First-principles data

When C₁₂H₇Cl₃ (trichlorobiphenyl) (space group P-1) is calculated with r2SCAN+rVV10, the average Bader charge of C is 0.02 e, the average Bader charge of H is 0.06 e and the average Bader charge of Cl is -0.23 e.
When FeNiSe₂ (space group P-4m2) is calculated with r2SCAN+rVV10, the largest local spin moment inside an integration sphere is 3.16 μ_B.
When CoAg₅F₈ (space group I-4) is calculated with r2SCAN+U shifted to the HSE06 gap, the direct absorption edge (α = 10 μm⁻¹) is 1.62 eV, the direct absorption coefficient at 589 nm is 37 per μm and the photovoltaic efficiency limit of a 0.5 μm film from direct optical transitions is 31.8 %.
When Sc₄Y₅ (space group I4/mmm) is calculated with r²SCAN, the principal component of the electric field gradient at the scandium site is -0.36 ×10²¹ V/m², the scandium electric field gradient (EFG) asymmetry parameter is 0.91, the magnitude of C_Q(Sc) is 1.89 MHz and the maximum scandium nuclear quadrupole resonance (NQR) frequency is 0.369 MHz.
We ran r2SCAN shifted to the HSE06 gap on WLaO₄F (space group C2/m) and found that its static refractive index n(0) is 1.75, its high-frequency relative permittivity is 3.06, its refractive index at a wavelength of 589 nm is 1.78, its long-wavelength birefringence is 0.061, its Δn(589 nm) is 0.065 and its Abbe number is 40.
When CaTiNbIr2 (space group I-4m2) is calculated with r²SCAN, the unscreened intraband plasma energy is 3.35 eV, the unscreened plasma energy (minimum over polarisation directions) is 3.26 eV, the lowest plasmon energy is 12.98 eV, the solar-weighted absorptance of an optically thick sample is 51 %, the daylight transmission at 10 nm thickness is 32 % and the hyperbolic window width is 0.00 eV.
We ran r²SCAN on NpRbCsO₄ (space group I4mm) and found that its shortest Np–O distance is 1.90 Å, its shortest Rb–O distance is 3.02 Å and its shortest Cs–O distance is 3.04 Å.
We ran r2SCAN+rVV10 on Na2PbPaCl8 (space group P2/m) and found that its net magnetization is 0.034 T.